Relaxed structures from a DFT study of these cases:
- an N dangling bond (backed by three Ga) with added F near the interface of SiO2 on the polar faces of GaN
- an N dangling bond (backed by three Ga) near the interface of SiO2 on the polar faces of GaN

They can include metastable forms and reference structures, such as a clean host or a free molecule. Learned potentials proposed many of the starting structures, and made any amorphous part.

A periodic cell (FGa79H5N75O73Si33, charge -1, net moment 1 μB), relaxed in HSE06:
266
Lattice="11.4786 0 0 -0.4415 11.4701 0 0.483 -0.349 25.1699" pbc="T T T"
N 2.333 8.836 0.482
N 8.481 7.13 0.562
N 4.595 11.109 0.611
N 5.424 8.002 0.699
N 9.414 4.157 0.757
N 6.266 4.876 0.831
N 3.254 5.735 0.755
N 0.171 6.487 0.775
N 10.715 9.541 0.842
N 1.878 0.429 0.875
N 10.285 1.19 0.885
N 1.026 3.455 0.858
N 7.729 10.309 0.86
N 4.123 2.707 0.963
Ga 4.096 9.341 1.229
Ga 3.718 0.873 1.342
N 7.187 1.872 1.274
Ga 8.04 5.399 1.329
Ga 1.919 7.061 1.309
Ga 10.255 7.708 1.259
Ga 7.241 8.492 1.288
Ga 1.035 10.057 1.327
Ga 6.761 0.04 1.376
Ga 2.781 3.983 1.43
Ga 11.148 4.738 1.369
Ga 5.025 6.207 1.397
Ga 0.547 1.688 1.475
Ga 8.99 2.432 1.487
Ga 9.453 10.881 1.471
Ga 5.862 3.193 1.591
N 4.103 9.309 3.239
N 3.682 0.881 3.34
N 11.162 4.716 3.341
N 8.073 5.472 3.317
N 4.997 6.254 3.346
N 1.918 7.038 3.29
N 10.261 7.76 3.265
N 7.203 8.513 3.282
N 1.03 10.051 3.298
N 6.757 0.087 3.374
N 0.585 1.665 3.412
N 2.773 3.967 3.375
N 9.428 10.835 3.413
N 8.981 2.43 3.454
N 5.854 3.193 3.511
Ga 0.132 6.514 3.91
Ga 8.516 7.249 3.946
Ga 5.431 8.047 3.927
Ga 2.362 8.809 3.943
Ga 10.747 9.527 3.942
Ga 1.914 0.365 3.952
Ga 10.303 1.149 4.035
Ga 7.197 1.884 4.003
Ga 4.075 2.666 4.019
Ga 1.006 3.459 3.991
Ga 9.397 4.231 3.994
Ga 6.322 4.995 4.011
Ga 3.23 5.756 3.959
Ga 7.649 10.289 3.962
Ga 4.547 11.07 3.964
N 1.899 0.369 5.919
N 1.004 3.448 5.933
N 9.382 4.235 5.947
N 3.236 5.748 5.911
N 0.135 6.51 5.893
N 8.513 7.265 5.918
N 5.433 8.041 5.911
N 2.359 8.817 5.91
N 10.753 9.543 5.906
N 7.645 10.307 5.932
N 4.548 11.078 5.938
N 10.297 1.145 5.988
N 7.18 1.901 5.956
N 4.075 2.679 5.974
N 6.311 4.995 5.96
Ga 8.945 2.436 6.534
Ga 11.16 4.72 6.536
Ga 1.913 7.026 6.504
Ga 10.277 7.778 6.536
Ga 9.421 10.802 6.545
Ga 6.764 0.114 6.559
Ga 3.652 0.878 6.555
Ga 0.602 1.659 6.564
Ga 5.863 3.202 6.551
Ga 2.753 3.982 6.56
Ga 8.062 5.5 6.601
Ga 4.989 6.263 6.578
Ga 7.196 8.535 6.571
Ga 4.12 9.3 6.575
Ga 1.019 10.07 6.567
N 1.933 7.032 8.437
N 6.769 0.124 8.525
N 3.645 0.887 8.511
N 0.612 1.656 8.527
N 8.926 2.44 8.469
N 5.847 3.216 8.507
N 2.72 3.999 8.504
N 11.148 4.702 8.484
N 4.991 6.261 8.546
N 10.267 7.785 8.497
N 7.202 8.544 8.542
N 9.438 10.796 8.5
N 8.037 5.498 8.569
N 4.132 9.302 8.557
N 1.019 10.079 8.551
Ga 10.272 1.159 9.006
Ga 0.164 6.508 8.997
Ga 7.168 1.935 9.121
Ga 4.053 2.715 9.054
Ga 9.377 4.207 9.124
Ga 2.336 8.783 9.132
Ga 4.551 11.121 9.116
Ga 1.909 0.382 9.218
Ga 0.981 3.447 9.184
Ga 6.267 4.972 9.236
Ga 3.217 5.761 9.176
Ga 8.515 7.273 9.197
Ga 5.467 8.013 9.203
Ga 10.751 9.531 9.199
Ga 7.677 10.328 9.162
N 10.235 1.176 10.887
N 3.987 2.75 10.94
N 0.223 6.513 10.865
N 7.125 1.949 11.072
N 9.357 4.198 11.066
N 3.227 5.757 11.102
N 2.374 8.792 11.082
N 7.743 10.361 11.113
N 4.535 11.143 11.104
N 0.897 3.422 11.21
N 8.509 7.265 11.179
N 5.486 8.044 11.225
N 10.791 9.479 11.243
N 1.929 0.399 11.277
N 6.214 4.948 11.256
Ga 4.129 9.332 11.455
Ga 11.103 4.836 11.597
Ga 6.8 0.154 11.685
Ga 3.745 1.038 11.718
Ga 0.436 1.567 11.688
Ga 8.922 2.407 11.65
Ga 5.719 3.111 11.713
Ga 10.349 7.59 11.658
Ga 9.54 10.901 11.667
Ga 2.717 3.989 11.782
Ga 8.019 5.441 11.761
Ga 1.894 6.993 11.775
Ga 7.27 8.616 11.88
Ga 1.096 10.027 11.899
Ga 4.912 6.263 11.955
O 10.626 6.042 13.049
O 10.955 0.328 13.177
O 4.871 2.065 13.202
H 2.727 3.921 13.312
H 1.673 6.94 13.289
O 6.649 -0.14 13.43
O 8.95 2 13.417
O 8.185 5.299 13.553
O 1.472 9.772 13.644
O 7.388 8.957 13.672
O 4.771 6.404 13.781
Si 9.824 0.934 14.239
Si 9.601 5.584 14.235
Si 7.066 10.376 14.389
O 8.493 11.133 14.732
Si 4.945 2.441 14.802
O 6.041 3.653 14.873
O 3.129 8.083 14.932
Si 2.373 9.51 14.933
O 3.547 10.642 14.937
O 10.146 4.264 14.962
Si 3.906 6.68 15.114
O 3.501 2.927 15.34
O 2.797 5.489 15.298
O 9.6 6.837 15.26
O 10.577 1.688 15.454
O 5.415 1.211 15.722
O 0.974 3.497 15.68
O 6.094 10.261 15.694
Si 10.886 3.21 15.928
Si 2.478 4.035 15.927
O 7.339 5.867 16.01
Si 4.727 11.094 15.958
Si 6.76 4.338 16.155
O 1.506 9.627 16.274
Si 8.495 6.958 16.42
O 4.757 6.781 16.53
O 8.165 8.533 16.645
O 7.901 3.335 16.687
O 10.468 9.875 16.818
O 5.613 4.453 17.296
O 10.34 3.358 17.462
O 2.598 4.154 17.508
Si 0.459 9.593 17.474
Si 8.996 9.669 17.468
O 4.213 10.827 17.463
O 8.084 10.992 17.651
Si 5.253 5.942 17.849
O 9.092 6.474 17.839
Si 8.808 3.229 18.033
O 0.518 8.147 18.213
O 0.852 10.77 18.524
O 6.586 6.441 18.667
O 8.548 1.841 18.79
Si 2.726 4.887 18.923
O 4.052 5.826 18.916
Si 4.848 -0.147 18.994
Si 7.979 0.342 18.955
Si 8.122 5.991 19.047
O 9.359 9.235 18.987
O 6.39 0.312 19.099
O 8.348 4.382 19.08
O 3.956 1.185 19.244
O 1.448 5.831 19.215
Si 0.968 7.341 19.552
O 2.882 3.665 19.944
Si 1.15 -0.132 20.04
O 4.005 10.083 19.972
O 1.568 1.422 20.172
Si 3.052 2.095 20.25
O 2.233 8.116 20.18
Si 9.386 10.133 20.344
O 8.113 11.116 20.3
O 8.586 6.657 20.423
O 10.661 11.107 20.485
O 11.194 7.24 20.577
Si 2.853 9.416 20.919
O 1.677 10.523 21.037
Si 9.746 7.415 21.277
O 9.386 8.989 21.458
O 3.787 2.109 21.671
O 5.341 0.045 22.312
O 3.259 8.942 22.413
Si 4.719 1.439 22.791
O 9.714 6.795 22.757
O 10.119 2.409 23.373
O 5.698 8.984 23.443
O 5.818 2.299 23.545
O 1.241 7.585 23.497
O 5.082 4.638 23.566
O 2.41 4.978 23.606
O 6.909 6.585 23.599
O 11.072 4.7 23.688
O 1.09 1.071 23.757
O 8.505 4.872 23.774
Si 2.398 8.635 23.785
Ga 5.626 10.738 23.763
O 7.39 11.119 23.805
Si 8.539 6.756 23.909
O 4.208 6.987 23.853
O 8.375 8.462 23.945
O 1.684 10.104 23.912
O 9.904 10.616 23.853
O 3.662 0.934 23.964
Ga 0.864 5.881 23.982
Ga 10.784 0.901 24.054
Si 9.795 3.811 24.097
Ga 6.696 3.941 24.058
Si 3.84 5.405 24.128
Si 5.732 7.574 24.093
Si 8.461 10.025 24.241
Si 2.283 0.188 24.283
F 8.056 2.69 24.487
H 1.51 3.063 25.006
H 11.151 9.31 24.996
H 4.748 2.379 25.117

A periodic cell (FGa79H5N75O73Si33, charge -2), relaxed in HSE06:
266
Lattice="11.4786 0 0 -0.4415 11.4701 0 0.483 -0.349 25.1699" pbc="T T T"
H 4.218 2.711 0
N 8.483 7.158 0.566
N 2.392 8.779 0.616
N 5.429 7.997 0.733
N 4.615 11.125 0.689
N 1.93 0.395 0.845
N 9.42 4.162 0.757
N 6.289 4.874 0.817
N 3.251 5.727 0.791
N 0.181 6.482 0.814
N 10.755 9.54 0.836
N 10.333 1.176 0.871
N 1.043 3.439 0.859
N 7.733 10.325 0.879
N 4.139 2.705 1.016
Ga 8.062 5.408 1.332
Ga 10.266 7.711 1.272
Ga 7.252 8.508 1.31
Ga 4.111 9.348 1.308
Ga 1.092 10.019 1.333
Ga 6.796 0.105 1.438
Ga 3.743 0.871 1.415
Ga 11.151 4.723 1.373
Ga 5.04 6.188 1.415
Ga 1.924 7.058 1.381
Ga 0.592 1.652 1.461
N 7.223 1.888 1.455
Ga 8.991 2.409 1.461
Ga 2.791 3.97 1.465
Ga 9.476 10.876 1.464
Ga 5.913 3.168 1.58
N 8.089 5.466 3.324
N 10.277 7.756 3.282
N 7.222 8.493 3.301
N 4.118 9.297 3.302
N 1.047 10.045 3.317
N 6.76 0.007 3.443
N 3.701 0.871 3.389
N 0.625 1.648 3.406
N 2.776 3.963 3.404
N 11.182 4.714 3.35
N 5.008 6.253 3.361
N 1.926 7.02 3.35
N 9.448 10.824 3.416
N 9.071 2.435 3.467
N 5.835 3.228 3.53
Ga 7.226 1.876 3.785
Ga 0.141 6.502 3.929
Ga 10.764 9.523 3.949
Ga 1.932 0.352 3.974
Ga 10.336 1.14 4.034
Ga 4.093 2.67 4.038
Ga 1.012 3.446 3.997
Ga 9.419 4.221 3.996
Ga 6.335 4.991 4.021
Ga 3.247 5.745 3.984
Ga 8.532 7.236 3.955
Ga 5.451 8.039 3.951
Ga 2.374 8.798 3.967
Ga 7.672 10.268 3.985
Ga 4.566 11.053 4.013
N 1.908 0.361 5.942
N 7.196 1.897 5.891
N 1.012 3.439 5.946
N 3.25 5.741 5.937
N 0.144 6.501 5.917
N 8.526 7.259 5.933
N 5.447 8.032 5.937
N 2.37 8.81 5.939
N 10.768 9.534 5.92
N 10.318 1.131 5.997
N 4.081 2.673 5.997
N 9.396 4.236 5.958
N 6.326 4.997 5.975
N 7.67 10.291 5.958
N 4.553 11.07 5.982
Ga 6.788 0.131 6.523
Ga 8.94 2.423 6.493
Ga 5.894 3.181 6.514
Ga 11.167 4.71 6.544
Ga 1.923 7.017 6.516
Ga 10.288 7.771 6.545
Ga 3.662 0.874 6.567
Ga 0.611 1.653 6.573
Ga 2.763 3.974 6.567
Ga 8.075 5.492 6.605
Ga 5.004 6.253 6.592
Ga 7.21 8.528 6.583
Ga 4.133 9.291 6.592
Ga 1.03 10.062 6.579
Ga 9.438 10.796 6.551
N 6.782 0.122 8.516
N 3.65 0.883 8.526
N 0.62 1.653 8.542
N 8.934 2.436 8.454
N 5.859 3.211 8.496
N 2.726 3.997 8.515
N 11.156 4.698 8.498
N 1.939 7.027 8.454
N 10.275 7.781 8.511
N 9.45 10.793 8.512
N 8.045 5.494 8.581
N 4.998 6.256 8.562
N 7.211 8.537 8.558
N 4.14 9.293 8.58
N 1.026 10.074 8.568
Ga 10.275 1.16 9.001
Ga 4.067 2.714 9.042
Ga 0.17 6.503 9.005
Ga 7.178 1.932 9.102
Ga 9.382 4.197 9.118
Ga 2.342 8.778 9.142
Ga 4.566 11.119 9.102
Ga 1.916 0.378 9.221
Ga 0.989 3.445 9.187
Ga 6.274 4.962 9.23
Ga 3.225 5.757 9.183
Ga 8.524 7.267 9.202
Ga 5.476 8.005 9.211
Ga 10.756 9.528 9.204
Ga 7.683 10.328 9.154
N 10.239 1.176 10.889
N 3.99 2.75 10.932
N 0.226 6.512 10.876
N 7.129 1.948 11.063
N 9.36 4.195 11.069
N 3.23 5.757 11.112
N 2.378 8.791 11.098
N 7.745 10.36 11.112
N 4.539 11.143 11.096
N 0.901 3.424 11.218
N 8.513 7.261 11.187
N 5.489 8.04 11.236
N 10.791 9.478 11.247
N 1.93 0.397 11.289
N 6.214 4.949 11.262
Ga 4.135 9.334 11.447
Ga 8.922 2.404 11.647
Ga 11.103 4.836 11.599
Ga 6.802 0.153 11.671
Ga 3.749 1.036 11.701
Ga 0.44 1.571 11.678
Ga 5.723 3.11 11.698
Ga 10.351 7.593 11.66
Ga 9.54 10.9 11.665
Ga 2.724 3.986 11.779
Ga 8.02 5.438 11.758
Ga 1.897 6.991 11.783
Ga 7.274 8.614 11.875
Ga 1.092 10.024 11.901
Ga 4.911 6.265 11.965
O 10.619 6.043 13.058
O 10.931 0.315 13.188
O 4.876 2.066 13.188
H 2.738 3.916 13.309
H 1.674 6.93 13.297
O 6.635 -0.153 13.415
O 8.93 1.994 13.416
O 8.172 5.3 13.555
O 7.387 8.949 13.67
O 1.417 9.747 13.654
O 4.736 6.434 13.794
Si 9.8 0.926 14.239
Si 9.587 5.588 14.236
Si 7.048 10.367 14.378
O 8.462 11.133 14.742
Si 4.933 2.445 14.782
O 6.009 3.673 14.867
Si 2.33 9.517 14.938
O 3.518 10.638 14.895
O 10.133 4.267 14.961
O 3.069 8.082 14.98
Si 3.86 6.683 15.126
O 3.48 2.909 15.316
O 2.765 5.475 15.289
O 9.572 6.836 15.267
O 10.541 1.685 15.461
O 5.408 1.208 15.692
O 0.951 3.475 15.667
O 6.058 10.243 15.669
Si 10.86 3.205 15.924
Si 2.456 4.014 15.906
Si 4.7 11.092 15.916
O 7.28 5.906 15.998
Si 6.724 4.37 16.144
O 1.472 9.69 16.279
Si 8.452 6.982 16.409
O 4.696 6.772 16.554
O 8.14 8.561 16.623
O 7.884 3.384 16.665
O 10.418 9.956 16.777
O 5.582 4.454 17.294
Si 0.39 9.611 17.448
Si 8.954 9.717 17.436
O 4.173 10.839 17.415
O 10.315 3.368 17.458
O 2.587 4.117 17.486
O 8.015 11.02 17.619
O 9.023 6.496 17.836
Si 5.19 5.926 17.868
Si 8.777 3.255 18.018
O 0.358 8.109 18.08
O 0.793 10.722 18.563
O 6.52 6.434 18.689
O 8.495 1.865 18.759
Si 4.792 -0.121 18.942
Si 7.921 0.37 18.927
Si 2.642 4.863 18.899
O 3.984 5.783 18.927
Si 8.066 6.003 19.05
O 9.331 9.294 18.953
O 6.334 0.34 19.07
O 8.315 4.397 19.075
O 1.343 5.806 19.115
O 3.905 1.218 19.169
Si 0.87 7.332 19.418
O 2.734 3.646 19.931
O 2.183 8.128 19.88
O 3.945 10.114 19.912
Si 1.127 -0.197 20.097
Si 3.04 2.092 20.243
O 1.597 1.338 20.264
Si 9.338 10.173 20.326
O 8.066 11.155 20.269
O 8.546 6.669 20.418
O 11.15 7.285 20.518
O 10.618 11.129 20.511
Si 2.816 9.313 20.788
O 1.615 10.375 21.053
Si 9.707 7.451 21.254
O 9.311 9.015 21.419
O 3.905 2.184 21.584
O 3.29 8.606 22.134
O 5.279 0.097 22.429
O 9.686 6.884 22.747
Si 4.746 1.556 22.805
O 10.438 2.458 23.439
O 5.899 2.416 23.486
O 5.477 9.029 23.546
O 1.139 0.606 23.605
O 5.071 4.756 23.604
O 2.372 4.993 23.633
O 6.851 6.636 23.574
O 1.354 7.654 23.601
O 10.99 4.836 23.699
Si 2.745 8.462 23.716
O 8.492 4.971 23.774
O 9.856 10.593 23.845
O 7.336 11.103 23.792
Si 8.51 6.778 23.905
O 4.094 7.069 23.912
O 2.513 10.094 23.874
Ga 5.565 10.79 23.878
O 3.612 1.235 23.969
Ga 0.841 5.95 24.017
O 8.265 8.48 23.954
Ga 10.877 0.842 24.052
Si 9.788 3.806 24.097
Ga 6.718 4.025 24.051
Si 5.71 7.615 24.148
Si 2.482 0.111 24.245
F 8.267 2.791 24.232
Si 3.786 5.42 24.184
Si 8.416 10.04 24.263
H 1.549 3.09 25.007
H 11.181 9.286 24.988

A periodic cell (FGa79H5N75O73Si33, charge +2), relaxed in HSE06:
266
Lattice="11.4786 0 0 -0.4415 11.4701 0 0.483 -0.349 25.1699" pbc="T T T"
N 2.346 8.832 0.392
N 8.521 7.212 0.526
N 4.607 11.142 0.57
N 9.422 4.192 0.681
N 3.301 5.683 0.687
N 0.179 6.461 0.693
N 5.441 8.021 0.657
N 6.304 4.962 0.787
N 10.731 9.553 0.839
N 7.733 10.36 0.837
N 1.886 0.429 0.865
N 10.309 1.179 0.893
N 1.034 3.445 0.854
N 7.182 2.002 0.955
N 4.134 2.716 0.958
Ga 4.098 9.374 1.204
Ga 1.918 7.062 1.265
Ga 10.321 7.729 1.282
Ga 7.237 8.56 1.346
Ga 1.048 10.061 1.347
Ga 6.764 0.114 1.367
Ga 3.72 0.877 1.371
Ga 11.171 4.734 1.383
Ga 8.113 5.459 1.352
Ga 5.022 6.266 1.432
Ga 0.559 1.685 1.516
Ga 9.031 2.455 1.456
Ga 2.77 3.961 1.474
Ga 9.469 10.883 1.508
Ga 5.85 3.264 1.588
N 1.935 7.043 3.225
N 10.284 7.769 3.246
N 4.118 9.329 3.192
N 6.771 0.148 3.313
N 3.691 0.9 3.327
N 11.169 4.725 3.32
N 8.089 5.504 3.285
N 5.006 6.274 3.33
N 7.212 8.542 3.277
N 1.048 10.06 3.286
N 0.593 1.675 3.421
N 8.967 2.448 3.385
N 2.784 3.981 3.377
N 9.436 10.845 3.417
N 5.873 3.229 3.466
Ga 0.151 6.521 3.926
Ga 5.436 8.074 3.95
Ga 2.38 8.816 3.941
Ga 1.925 0.374 3.983
Ga 10.302 1.167 4.047
Ga 7.204 1.919 4.027
Ga 4.092 2.682 4.039
Ga 1.013 3.468 4.02
Ga 9.406 4.242 4
Ga 6.339 5.023 4.031
Ga 3.234 5.772 3.978
Ga 8.538 7.279 3.967
Ga 10.763 9.541 3.967
Ga 7.652 10.332 3.981
Ga 4.563 11.093 3.964
N 1.91 0.381 5.919
N 7.188 1.922 5.944
N 1.013 3.461 5.934
N 9.39 4.247 5.926
N 6.324 5.013 5.948
N 3.247 5.763 5.901
N 0.149 6.521 5.877
N 8.525 7.282 5.907
N 5.443 8.056 5.897
N 2.372 8.826 5.886
N 10.764 9.557 5.902
N 7.647 10.329 5.919
N 4.563 11.094 5.911
N 10.299 1.165 5.973
N 4.092 2.695 5.963
Ga 1.925 7.04 6.524
Ga 6.77 0.133 6.582
Ga 3.665 0.891 6.572
Ga 0.61 1.67 6.586
Ga 8.954 2.453 6.56
Ga 5.873 3.221 6.579
Ga 2.763 3.995 6.581
Ga 11.168 4.732 6.555
Ga 8.075 5.515 6.62
Ga 4.999 6.28 6.598
Ga 10.292 7.792 6.556
Ga 7.206 8.554 6.587
Ga 4.129 9.317 6.586
Ga 1.033 10.079 6.588
Ga 9.429 10.819 6.561
N 1.941 7.042 8.438
N 6.776 0.137 8.524
N 3.656 0.898 8.508
N 0.62 1.665 8.528
N 8.934 2.452 8.474
N 5.857 3.228 8.51
N 2.73 4.008 8.506
N 11.155 4.712 8.484
N 5.002 6.273 8.543
N 10.278 7.794 8.494
N 7.212 8.556 8.537
N 4.142 9.315 8.543
N 1.03 10.088 8.55
N 9.447 10.807 8.497
N 8.047 5.508 8.566
Ga 10.281 1.169 9.029
Ga 0.172 6.517 9.02
Ga 7.176 1.945 9.146
Ga 4.062 2.724 9.076
Ga 9.386 4.218 9.15
Ga 2.349 8.793 9.148
Ga 4.558 11.131 9.137
Ga 1.92 0.392 9.241
Ga 0.987 3.456 9.207
Ga 3.227 5.77 9.193
Ga 8.526 7.284 9.213
Ga 5.475 8.027 9.219
Ga 10.761 9.54 9.218
Ga 7.686 10.34 9.18
Ga 6.277 4.983 9.258
N 10.243 1.182 10.899
N 0.231 6.518 10.879
N 3.996 2.755 10.952
N 7.132 1.954 11.084
N 9.365 4.205 11.08
N 3.237 5.763 11.108
N 2.387 8.796 11.085
N 7.75 10.368 11.118
N 4.542 11.149 11.107
N 0.904 3.427 11.217
N 8.519 7.271 11.179
N 5.494 8.052 11.224
N 10.797 9.483 11.242
N 1.938 0.405 11.283
N 6.225 4.953 11.257
Ga 4.138 9.34 11.482
Ga 11.111 4.844 11.624
Ga 6.807 0.158 11.706
Ga 3.758 1.046 11.747
Ga 0.442 1.569 11.71
Ga 8.93 2.412 11.673
Ga 5.726 3.116 11.733
Ga 10.357 7.593 11.683
Ga 9.547 10.905 11.686
Ga 2.725 3.996 11.796
Ga 8.027 5.451 11.78
Ga 1.905 7 11.79
Ga 7.279 8.619 11.89
Ga 1.103 10.029 11.905
Ga 4.924 6.268 11.965
O 10.623 6.053 13.066
O 10.951 0.319 13.186
O 4.875 2.046 13.209
H 2.738 3.919 13.323
H 1.687 6.936 13.303
O 6.631 -0.171 13.439
O 8.938 1.979 13.428
O 8.18 5.322 13.567
O 1.488 9.743 13.637
O 7.404 8.946 13.677
O 4.806 6.399 13.784
Si 9.817 0.919 14.255
Si 9.6 5.581 14.255
Si 7.063 10.357 14.399
Si 4.944 2.411 14.817
O 8.483 11.122 14.75
O 6.048 3.614 14.899
O 3.159 8.067 14.946
Si 2.37 9.474 14.937
O 10.132 4.241 14.956
O 3.521 10.627 14.978
Si 3.937 6.663 15.118
O 3.498 2.902 15.34
O 2.822 5.476 15.28
O 9.613 6.81 15.308
O 10.58 1.672 15.462
O 5.404 1.181 15.744
O 0.972 3.497 15.661
O 6.086 10.23 15.701
Si 10.887 3.198 15.923
Si 2.478 4.026 15.897
Si 4.724 11.063 15.97
O 7.37 5.791 16.068
Si 6.77 4.27 16.193
O 1.461 9.553 16.256
O 4.789 6.743 16.539
Si 8.501 6.909 16.461
O 7.894 3.249 16.727
O 8.116 8.473 16.674
O 10.41 9.827 16.83
O 5.623 4.407 17.336
Si 0.41 9.54 17.442
O 10.352 3.342 17.464
O 2.591 4.16 17.484
Si 8.94 9.616 17.481
O 4.232 10.789 17.494
O 8.03 10.938 17.689
Si 5.278 5.908 17.859
O 9.106 6.459 17.896
Si 8.833 3.175 18.05
O 0.472 8.115 18.23
O 0.818 10.71 18.498
O 6.598 6.39 18.724
O 8.606 1.789 18.834
Si 2.727 4.903 18.881
O 4.063 5.818 18.924
Si 4.847 -0.127 18.993
Si 7.964 0.321 18.982
O 9.308 9.167 19.005
O 6.37 0.37 19.147
O 8.367 4.327 19.105
Si 8.134 5.931 19.077
O 3.91 1.187 19.221
O 1.462 5.841 19.227
Si 0.966 7.336 19.551
O 2.841 3.672 19.912
Si 1.077 -0.155 19.977
O 1.433 1.424 20.012
Si 2.904 2.09 20.104
O 4.017 10.154 20.063
O 2.208 8.152 20.202
Si 9.337 10.077 20.343
O 8.061 11.053 20.333
O 8.606 6.552 20.5
O 10.618 11.047 20.487
O 11.224 7.2 20.628
Si 2.81 9.466 20.907
O 1.651 10.593 21.022
Si 9.765 7.373 21.269
O 9.372 8.931 21.475
O 3.479 2.044 21.626
O 5.573 0.432 22.43
O 3.204 9.031 22.453
Si 4.462 1.51 22.702
O 9.773 6.814 22.837
O 5.105 4.244 23.377
O 1.258 7.53 23.447
O 5.603 8.959 23.408
O 5.318 2.814 23.459
O 8.573 4.51 23.536
O 11.204 4.526 23.52
O 2.439 4.883 23.532
O 9.851 2.234 23.567
O 4.556 6.613 23.648
O 7.07 6.51 23.669
O 7.364 11.137 23.746
O 1.093 1.16 23.761
Si 2.272 8.706 23.756
O 9.925 10.584 23.841
Ga 5.606 10.746 23.751
O 3.636 0.862 23.935
Ga 0.87 5.828 23.914
O 8.22 8.588 23.854
O 1.496 10.128 23.902
Si 9.921 3.747 24.03
Si 8.667 7.057 23.965
Ga 10.824 0.845 24.086
Ga 6.9 4.595 24.074
Si 3.826 5.266 24.118
Si 5.808 7.571 24.076
Si 8.454 10.126 24.244
Si 2.217 0.192 24.297
F 7.462 1.96 24.738
H 1.514 3.031 25.004
H 11.162 9.338 24.997
H 4.704 2.399 25.117
